DFT results

## Ge(111), with one H on each top Ge atom, etch step (*Ge)SiH3 + HF(g) + H2O(g) → *GeH + H2O(g) + SiH3F(g) (HF breaking the last Si-Ge back bond, with H2O as the proton's relay), 1.25 nm² cell
r2SCAN+rVV10 results
length of the new Ge-H bond in the product: 1.54 Å

## (100)-oriented Si0.5Ge0.5 with a 2×1 surface whose dimer atoms each carry one F, etch step (*Ge)(*Si)GeF2 + H(g) → (*Si)GeHF2 + *Ge• (H• breaking the Ge-Ge back bond; once the site has reacted with 1 F2), at a site with one Ge that starts bonded to F at 1.72, F at 1.78, Si at 2.40 and Ge at 2.43 Å, whose 2.43 Å bond breaks, 1.22 nm² cell
r2SCAN+rVV10 results
remark: one random arrangement of the alloy
length of the new Ge-H bond in the product: 1.52 Å